First-principles data

According to phonons alone in r2SCAN, at 300 K, ScRh2In in #194 has a conduction-electron mean free path at 300 K calculated with r2SCAN plus any correction for spin-orbit interaction of 3.2 nm and a phonon-limited electrical resistivity at 300 K of 58.74 μΩ-cm.
According to r2SCAN meta-GGA, CoMoN2 in #194 has a formation enthalpy of -0.35 eV atom⁻¹.
According to r2SCAN meta-GGA, monoclinic calcium gallate has a calculated band-gap energy of 3.79 eV.
At the Boltzmann equation in PET-MAD, on a structure that the potential relaxed and DFT didn't level, Ga5Sb4P in P21 (temperature: 300) shows a mean phonon thermal conductivity κph at 300 K from the Peierls-Boltzmann equation with a learned interatomic potential of 13.81 W m⁻¹ K⁻¹, a maximum directional lattice thermal conductivity κ_lat at T = 300 K (BTE with MLIP force constants) of 14.25 W m⁻¹ K⁻¹, a lowest directional lattice thermal conductivity at 300 K from the Boltzmann transport equation with a machine-learning interatomic potential of 13.29 W m⁻¹ K⁻¹, a max/min LTC anisotropy at 300 K (MLIP-BTE) of 1.07, a direction-averaged LTC in the isotopically pure limit at 300 K (MLP-based phonon BTE) of 13.99 W m⁻¹ K⁻¹ and an average fractional linewidth Γ/ω at T = 300 K from the phonon BTE with an ML potential of 0.48 %.
At the HSE06 hybrid DFT level, RbTlZnSiTe4 in #23 shows a net magnetization of 0.00 μB per atom.
According to r2SCAN meta-GGA, Y3C2 in #166 (spin-orbit: if heavy) has a ρ(300 K) for 8 nm × 8 nm wire (r2SCAN, SOC-corrected where applicable) of 44.7 μΩ-cm.
At the HSE06 hybrid DFT level, MgWC2 in #194 (NM calculation) shows a ρ_calc of 8.60 g cm⁻³.
In experiments on BeAl2O4 (chrysoberyl, Pnma), the band gap is 9.0 eV (single crystal). According to HSE06 hybrid DFT, BeAl2O4 (beryllium aluminate) in #148 has a calculated band-gap energy of 6.62 eV.